Crystal, Space group, System, Functional, E_surf [J m-2]
PaZr2 (1 3 0), Cmcm, -, r2SCAN+rVV10, 1.95
Zr2Cu2Al (0 0 1), Cmmm, -, DFT-r2SCAN, 1.89
Eu3H (10-11), P63/mcm, -, DFT-r2SCAN, 0.65
Mg2CdSe3, Cmc21, (310) surface, r2SCAN+rVV10, 0.53